Computed values

MgZnGeSi2O8 (space group Cm); r²SCAN; mean separation ⟨d⟩ between zinc and its 6 closest neighbors: 2.113 Å; mean separation ⟨d⟩ between magnesium and its 6 closest neighbors: 2.083 Å
ZnCdW2Se8 (space group P2); r²SCAN; mean separation ⟨d⟩ between zinc and its 6 closest neighbors: 2.621 Å; mean separation ⟨d⟩ between cadmium and its 6 closest neighbors: 2.759 Å
Ca3ZnPS2Cl (space group Immm); r²SCAN; mean separation ⟨d⟩ between zinc and its 6 closest neighbors: 2.778 Å
beta-Zn2V2O7 (space group C2/m); PBEsol; mean separation ⟨d⟩ between zinc and its 6 closest neighbors: 2.113 Å
MgZn3Mo4O16 (space group C2); HSE06; mean separation ⟨d⟩ between zinc and its 6 closest neighbors: 2.132 Å; mean separation ⟨d⟩ between magnesium and its 6 closest neighbors: 2.110 Å
MgZnW2N4 (space group Imm2); r²SCAN; mean separation ⟨d⟩ between zinc and its 6 closest neighbors: 2.170 Å
Mg2ZnO3 (space group C2/c); PBEsol; mean separation ⟨d⟩ between zinc and its 6 closest neighbors: 2.134 Å
MgZnPb6S6Se2 (space group Imm2); HSE06; mean separation ⟨d⟩ between zinc and its 6 closest neighbors: 2.774 Å
Zn2SiF8 (space group C2/m); r²SCAN; mean separation ⟨d⟩ between zinc and its 6 closest neighbors: 2.054 Å
ZnAs4 (space group P21/c); r²SCAN; mean separation ⟨d⟩ between zinc and its 6 closest neighbors: 2.716 Å